With LDA, we obtain for SrCd$_3$Ga$_2$ [P6/mmm] a formation energy of -0.23 eV per atom.